crystal, functional, remark, result
film of Ga on Ga2AsSb (001), r2SCAN with HSE06 band edges, this method failed a lab check: a barrier's change between two contacts on one III–V crystal; this method failed a lab check: a barrier's change between two nitrides or other such compounds on Si or Ge, E_c − E_F at the interface 0.28 eV; E_F − E_v at the interface 0.13 eV
TaB on AlN(000-1), r2SCAN with HSE06 band edges, this method failed its lab check, E_c − E_F at the interface 1.88 eV; E_F − E_v at the interface 3.73 eV
marcasite-type NiSb2 (110)/tetragonal BaSrTi2O6 (110) [perovskite (100)] contact, r2SCAN+rVV10 with HSE06 band edges, this method failed a lab check: a barrier's change between two metals on one substrate, E_c − E_F at the interface 0.25 eV; E_F − E_v at the interface 3.05 eV
film of TaPt3 on GaAs (110), r2SCAN with HSE06 band edges, this method failed its lab check, E_c − E_F at the interface 0.51 eV; E_F − E_v at the interface 0.72 eV
amorphous TiZnO3 on 4H-SiC, r2SCAN with hybrid band edges, a learned potential made the glass; this method failed a lab check: barrier for electrons, conduction band offset of TiZnO3 with respect to 4H-SiC -0.18 eV
W (110) in contact with Zr-terminated SrZrO3 (101), r2SCAN+rVV10 with HSE06 band edges, -, E_c − E_F at the interface 1.59 eV
hexagonal WC (11-20)/olivine-type Ca2GeO4 (010) contact, r2SCAN+rVV10 with HSE06 band edges, this method failed a lab check: a barrier's change between two metals on one substrate, E_c − E_F at the interface 0.97 eV; E_F − E_v at the interface 4.48 eV
LaH2 on N-terminated diamond(001), r2SCAN with HSE06 band edges, this method failed its lab check, E_c − E_F at the interface 3.34 eV; E_F − E_v at the interface 1.95 eV
amorphous Hf0.7Ca0.3O1.7 on GaN, r2SCAN with hybrid band edges, a learned potential made the glass; this method failed a lab check: barrier for electrons, conduction band offset of Hf0.7Ca0.3O1.7 with respect to GaN 2.074 eV
"film of Gd3Si5 on Si (110), with interfacial Ga", r2SCAN with HSE06 band edges, this method failed its lab check; 4f levels left out, E_c − E_F at the interface 0.62 eV; E_F − E_v at the interface 0.50 eV
I4/m Hf5Te4(100) on P21/m HfSe3(001), r2SCAN+rVV10 with HSE06 band edges, this method failed a lab check: a barrier's change between two metals on one substrate, E_c − E_F at the interface 0.26 eV; E_F − E_v at the interface 0.57 eV
film of ScCo on ZnO (000-1), r2SCAN with HSE06 band edges, this method failed its lab check, E_c − E_F at the interface 0.14 eV; E_F − E_v at the interface 2.36 eV
tetragonal TiAl (001)/triclinic Nb2Se9 (001) contact, r2SCAN+rVV10 with HSE06 band edges, this method failed a lab check: a barrier's change between two metals on one substrate, E_c − E_F at the interface 0.25 eV; E_F − E_v at the interface 1.24 eV
AuGa on ZnO(000-1), r2SCAN with HSE06 band edges, this method failed its lab check, E_c − E_F at the interface -0.02 eV; E_F − E_v at the interface 2.52 eV
TiS3 monolayer/Pt (110), r2SCAN+rVV10 with HSE06 band edges, "the sheet didn't stay whole; this method failed a lab check: a barrier's change between two contacts, against spectra", E_c − E_F at the interface 0.245 eV; E_F − E_v at the interface 0.87 eV
Ir (111) in contact with corundum-structured In2O3 (0001), r2SCAN+rVV10 with HSE06 band edges, -, E_c − E_F at the interface 0.35 eV
hexagonal Nb2AlC (0001)/rhombohedral BaTiO3 (11-20) contact, r2SCAN+rVV10 with HSE06 band edges, this method failed a lab check: a barrier's change between two metals on one substrate, E_c − E_F at the interface 0.23 eV; E_F − E_v at the interface 3.44 eV
bcc Na (110)/trigonal Ge2Sb2Te5 (0001) contact, r2SCAN+rVV10 with HSE06 band edges, this method failed a lab check: a barrier's change between two metals on one substrate, E_c − E_F at the interface -0.28 eV; E_F − E_v at the interface 0.61 eV
film of MgAu on GaN (000-1), r2SCAN with HSE06 band edges, this method failed its lab check, E_c − E_F at the interface 1.29 eV; E_F − E_v at the interface 1.86 eV
film of ZrC on CdS (000-1), r2SCAN with HSE06 band edges, this method failed a lab check: a barrier's change between two contacts on one III–V crystal; this method failed a lab check: a barrier's change between two nitrides or other such compounds on Si or Ge, E_c − E_F at the interface -0.14 eV; E_F − E_v at the interface 2.31 eV
Ti2AlN on diamond(111), r2SCAN with HSE06 band edges, this method failed its lab check, E_c − E_F at the interface 4.19 eV; E_F − E_v at the interface 1.10 eV
"film of V3Si on Si (110), with interfacial Ge", r2SCAN with HSE06 band edges, this method failed its lab check, E_c − E_F at the interface 0.42 eV; E_F − E_v at the interface 0.70 eV
film of V3Ir on AlGaN2 (0001), r2SCAN with HSE06 band edges, this method failed its lab check, E_c − E_F at the interface 0.73 eV; E_F − E_v at the interface 3.45 eV
P-62m Yb3Si5(10-10) on Pnma MoO3(100), r2SCAN+rVV10 with HSE06 band edges, this method failed a lab check: a barrier's change between two metals on one substrate, E_c − E_F at the interface 0.19 eV; E_F − E_v at the interface 3.01 eV